{"compound": "Ga2Al7", "space_group": "Immm", "system": "(031) surface plane", "method": "r2SCAN meta-GGA", "work function [eV]": 4.14}
{"compound": "NdIr2Si2", "space_group": "I4/mmm", "system": "(001) surface plane, another cut", "method": "r2SCAN meta-GGA", "work function [eV]": 2.55}
{"compound": "Sc5Zr2Ta3Os10", "space_group": "R3m", "system": "(11-20) surface plane", "method": "r2SCAN meta-GGA", "work function [eV]": 4.42}
{"compound": "TaFeIr2Al2", "space_group": "P-3m1", "system": "(01-11) surface", "method": "r2SCAN meta-GGA", "work function [eV]": 4.49}
{"compound": "La3Si2", "space_group": "R-3", "system": "(0001) surface", "method": "r2SCAN meta-GGA", "work function [eV]": 2.47}
{"compound": "Ce2Ta4C5", "space_group": "C2/m", "system": "(31-3) surface plane", "method": "r2SCAN meta-GGA", "work function [eV]": 2.94}
{"compound": "Mg3Ni2", "space_group": "Cmmm", "system": "(110) surface, no spin", "method": "r2SCAN meta-GGA", "work function [eV]": 3.20}
{"compound": "La2ScTiGe2", "space_group": "Immm", "system": "(001) surface", "method": "r2SCAN meta-GGA", "work function [eV]": 2.32}